Simulation summary

Task: estimate the r2SCAN result for LaScPd2 (space group P4/mmm, no. 123).
Answer: density of states within about 0.2 eV of the Fermi energy 0.874 states/eV per atom and mean Fermi speed 4.410 10⁵ m/s

Q: What does r2SCAN give for the (100) surface of Rh5Pt2 (space group I4/mmm) (6.7 Å film)?
A: The average nearest-neighbor distance is 2.588 Å, the slab thickness between the outermost nuclei is 5.209 Å and the shortest nearest-neighbor distance is 2.561 Å.

Q: What does PBEsol give for a neutral tin-on-indium antisite (site 1 of 2) in Ba5In2Sn (space group Fmmm, no. 69) (32-atom supercell, referenced to the pure elements)?
A: The defect formation enthalpy ΔHf is -0.90 eV.

Q: What does optB88-vdW give for a neutral aluminum-site vacancy (13-fold site) in Ir3PtAl4 (space group P4/mmm, no. 123) (periodic cell with 32 atoms)?
A: The density of states within about 0.4 eV of the Fermi energy is 0.256 states/eV per atom.

Q: What does r2SCAN give for Zn substituting for Pd (next to 2 Mg, 4 Mn and 6 Pd) in MgMn2Pd5 (space group C2/m) (1 in 20)?
A: The a is 5.684 Å, the lattice parameter b is 5.686 Å, the c is 7.951 Å, the average bond length at the dopant site (12 nearest neighbors) is 2.763 Å and the ΔV_atom/V_atom is -0.222 %.

Q: What does vdW-DF2 give for a (100)-oriented surface of Ta2NbGe2 (space group P4/mbm, no. 127) (film thickness 10.2 Å)?
A: The vacuum work function is 4.73 eV.

Q: What does SevenNet-l3i5 (machine-learned potential) give for LaCoZn (space group P-62m, no. 189)?
A: The mean atomic volume is 19.6 A^3/atom.

Q: What does r2SCAN give for V6IrAu (space group Pm-3, no. 200)?
A: The density of states within about 0.4 eV of the Fermi energy is 1.014 states/eV per atom, the shear modulus (VRH average) is 107.4 GPa, the Young's modulus E in the Hill approximation is 278.9 GPa, the C11 is 426.8 GPa, the C12 is 132.3 GPa and the C44 is 86.78 GPa.

Q: What does PBEsol+D3(BJ) give for an oxygen atom occupying a nitrogen lattice site (site 4 of 4) in In5GaN6 (space group R3, no. 146) (substitution level 1/12) (remark: doubtful: it includes the strain energy of another functional's geometry)?
A: The substitution energy E_sub is -1.78 eV.

Task: estimate the SCAN+rVV10 result for a neutral tellurium-site vacancy in Cu2GeSeTe2 (space group Cmc21, no. 36) (36-atom supercell, referenced to the pure elements) (remark: doubtful: it includes the strain energy of another functional's geometry).
Answer: defect formation enthalpy ΔHf 1.41 eV

Task: estimate the LDA result for HfTi2TaS2Te5Se (space group Pm) (remark: doubtful: it includes the strain energy of another functional's geometry).
Answer: formation enthalpy -0.88 eV/atom

Task: estimate the r2SCAN result for a (110)-oriented surface of CaYCu2Ga4 (space group Amm2, no. 38) (film thickness 5.3 Å).
Answer: vacuum work function 3.92 eV

Task: estimate the HSE06 result for the (001) surface of TaNb2 (space group I4/mmm) (19.7 Å film) (remark: doubtful: it includes the strain energy of another functional's geometry).
Answer: surface energy γ 2.43 J/m^2

Q: What does PBEsol give for Cs4K4Te3Se (space group I4mm, no. 107)?
A: The mean atomic volume is 43.6 A^3/atom.

Task: estimate the HSE06 result for In4GaTe3Se2 (space group R3m, no. 160) (remark: doubtful: it includes the strain energy of another functional's geometry).
Answer: formation enthalpy -0.36 eV/atom

Q: What does PBEsol give for a zirconium atom occupying a niobium lattice site (next to 12 Nb, 1 Pd and 1 W) in Nb6WPd (space group I4/mmm, no. 139) (substitution level 1/24)?
A: The density of states within about 0.4 eV of the Fermi energy is 0.844 states/eV per atom.

Task: estimate the optB88-vdW result for a (11-20)-oriented surface of La2Pt3NiIn2 (space group P3m1, no. 156) (film thickness 4.6 Å) (remark: doubtful: it includes the strain energy of another functional's geometry).
Answer: surface energy γ 1.17 J/m^2

Task: estimate the r²SCAN+rVV10 result for a neutral tellurium-site vacancy (site 2 of 8) in W2TiMoTe8 (space group P3m1, no. 156) (36-atom supercell, referenced to the pure elements).
Answer: defect formation enthalpy ΔHf 2.48 eV

Task: estimate the evGW0@PBEsol result for Cd5ZnS5Te (space group Cm).
Answer: calculated maximum bandgap in the neighbourhood of the Fermi energy 1.144 eV and calculated E_LUMO − E_HOMO 1.144 eV

Task: estimate the r2SCAN result for TiMoAg3Al3 (space group Pmmm, no. 47).
Answer: density of states within about 0.4 eV of the Fermi energy 0.654 states/eV per atom

Task: estimate the HSE06 result for a (101)-oriented surface of Pt4PdNi5 (space group P4/mmm, no. 123) (film thickness 10.6 Å).
Answer: calculated energy gap 0.00 eV

Q: What does r²SCAN+rVV10 give for a neutral cobalt-site vacancy in CoPtNi3Al3 (space group P4mm, no. 99) (periodic cell with 32 atoms)?
A: The density of states within about 0.4 eV of the Fermi energy is 0.677 states/eV per atom.

Task: estimate the r²SCAN+D3(BJ) result for neutral argon in an interstitial position in AlAsSe3 (space group C2/m, no. 12) (periodic cell with 30 atoms).
Answer: largest displacement of a host atom 0.336 Å

Q: What does HSE06 give for the (11-20) surface of BeCd3S2Te2 (space group R3m) (4.2 Å film)?
A: The ionization potential (IP) is 6.36 eV.

Task: estimate the LDA result for a (110)-oriented surface of Ba2YMoO6 (space group Fm-3m, no. 225) (film thickness 11.8 Å) (remark: doubtful: it includes the strain energy of another functional's geometry).
Answer: surface energy γ 1.52 J/m^2

Task: estimate the HSE12s result for a (110)-oriented surface of Ba4AsSe2 (space group Cmcm, no. 63) (film thickness 8.7 Å).
Answer: conduction band minimum below the vacuum level 1.94 eV

Task: estimate the r²SCAN+SOC result for a neutral indium-on-hafnium antisite (6-fold site) in Hf4InN3 (space group P63/mmc, no. 194) (48-atom supercell, referenced to the pure elements) (remark: doubtful: it includes the strain energy of another functional's geometry).
Answer: defect formation enthalpy ΔHf 5.21 eV

Q: What does MN15-L give for MoVPt2Se8 (space group P2, no. 3) (remark: doubtful)?
A: The R(589 nm) is 41.65 %, the optical constant n at 589 nm is 3.678, the optical constant k at λ = 589 nm is 1.825, the optical constant n at 193 nm is 1.689 and the optical constant k at λ = 193 nm is 1.506.

Q: What does LDA give for CaCu2Si (space group R-3m, no. 166)?
A: The B0 is 79 GPa.

Task: estimate the PBEsol result for a neutral cesium-site vacancy in Cs2SrMnBr6 (space group P-3m1, no. 164) (periodic cell with 30 atoms).
Answer: total magnetic moment per cell 14 Bohr magnetons and highest spin magnetic moment among all atomic sites 4.223 Bohr magnetons

Task: estimate the PBEsol+DMFT result for cubic chromium nitride (remark: not the ground state).
Answer: largest screened d-shell local moment in the paramagnetic phase 2.642 Bohr magnetons and largest instantaneous d-shell moment m_inst 2.897 Bohr magnetons

Q: What does r2SCAN give for Al4NAsBiSb (space group Pm, no. 6)?
A: The formation enthalpy is -0.34 eV/atom.